Simulation summary

[PET-OMat-S (machine-learned potential)] MgCo6Ga6 in P6/mmm: bulk modulus B = 122 GPa
[r2SCAN meta-GGA] TaVC2 in P4/mmm, on the lattice of TaNbC2: bulk modulus B = 214 GPa
[DFT (PBEsol)] In5PAs4 in I-4: bulk modulus B = 58 GPa
[DFT-LDA] zinc-blende GaAs in F-43m: bulk modulus B = 75 GPa [observed: bulk modulus 75.5 GPa]